## BC6N (R3m)
HSE06 results
computed band gap Eg: 4.99 eV

## Ag1 Cu2 Mg1 (Fm-3m, no. 225)
r²SCAN results
computed band gap Eg: 0.00 eV

## Cr2 O6 Sr3 (I4/mmm, no. 139)
r²SCAN+U results
computed band gap Eg: 0.48 eV

## B2 Os9 Re9 (P-6m2, no. 187)
r²SCAN results
computed band gap Eg: 0.00 eV

## As2 Ca3 Fe2 La2 N6 Nb2 S1 (I4/mmm, no. 139)
r²SCAN results
computed band gap Eg: 0.00 eV

## Al1 O4 Sb1 (P-42_1m, no. 113)
HSE06 results
computed band gap Eg: 3.72 eV

## Al2 S4 Ti1 (P-4m2, no. 115)
HSE06+D3 results
computed band gap Eg: 0.86 eV

## Cs2KOsO6 (P-421m)
HSE06 results
computed band gap Eg: 2.70 eV

## HBO2 (Pca21)
HSE06 results
computed band gap Eg: 9.43 eV

## As2 Mn2 Te5 Zn6 (I-4m2, no. 119)
HSE06 results
computed band gap Eg: 1.38 eV

## Al3 La3 O18 Re1 Sr3 Ti2 (Cm, no. 8)
HSE06 results
computed band gap Eg: 2.51 eV

## Al1 In1 S4 Se1 Zn2 (R3m, no. 160)
HSE06 results
computed band gap Eg: 1.98 eV

## Eu3Dy2Si3 (I4/m)
r²SCAN results
remark: 4f levels left out
computed band gap Eg: 0.00 eV

## Ga2 Ti1 V5 (P-4m2, no. 115)
PBEsol results
computed band gap Eg: 0.00 eV

## As1 Au1 Bi2 Th4 (P4/mmm, no. 123)
HSE06 results
computed band gap Eg: 0.00 eV

## rock-salt PbPo
r²SCAN+rVV10 results
remark: without spin-orbit coupling
computed band gap Eg: 0.57 eV

## C2 Cr1 Mg1 O6 (C2/m, no. 12)
r²SCAN+U+rVV10 results
computed band gap Eg: 1.71 eV

## Al2 Si1 (Cmcm, no. 63)
r²SCAN results
computed band gap Eg: 0.00 eV

## Ga2 O5 Pd1 (C2/c, no. 15)
r²SCAN+rVV10 results
computed band gap Eg: 1.12 eV

## F1 Rb3 S2 (P4/mmm, no. 123)
GW (G₀W₀@HSE06) results
computed band gap Eg: 4.14 eV

## Ag6 Ba1 F24 K4 (P1, no. 1)
r²SCAN results
computed band gap Eg: 0.09 eV

## Bi1 Cs1 Pb1 (P2_12_12_1, no. 19)
HSE06 results
computed band gap Eg: 1.31 eV

## Co1 Ge1 Pd1 (Cmcm, no. 63)
PBEsol results
computed band gap Eg: 0.00 eV

## Cu1 La4 O11 Ti2 (Amm2, no. 38)
HSE06 results
computed band gap Eg: 2.30 eV